Computed values

| Compound | Symmetry | Case | Functional | Remark | Result |
|---|---|---|---|---|---|
| Li3UO4 | I4/mmm | (100) surface, 6.7 Å film | PBEsol+U+SOC | doubtful | largest single-site spin moment (m_max) 0.796 μB; largest absolute orbital contribution to an atom's magnetic moment 1.379 μB |
| (100)-oriented Sr₂Ag₂NiO₂Se₂ surface | No. 139 | 5.9 Å film | HSE | - | largest single-site spin moment (m_max) 1.716 μB |
| EuCrO4 | I41/amd | - | PBEsol+SOC | - | largest single-site spin moment (m_max) 6.250 μB; largest absolute orbital contribution to an atom's magnetic moment 0.682 μB |
| (010)-oriented NaTmS₂O₈ surface | No. 11 | 10.3 Å film | HISS | - | largest single-site spin moment (m_max) 1.978 μB |
| Gd₃CuO₆ | No. 2 | - | LDA+U+SOC | - | largest single-site spin moment (m_max) 6.811 μB; largest absolute orbital contribution to an atom's magnetic moment 0.014 μB |
| tetragonal scheelite BiVO₄ | - | Ir_V, 1 in 4 | r²SCAN | doubtful | largest single-site spin moment (m_max) 0.826 μB |
| (110)-oriented Tl₂RuCl₂Br₄ surface | No. 12 | 11.3 Å film | r²SCAN | - | largest single-site spin moment (m_max) 1.414 μB |
| BaVSn2F8 | P-1 | (010) surface, 11.0 Å film | GGA-PBEsol | - | largest single-site spin moment (m_max) 2.195 μB |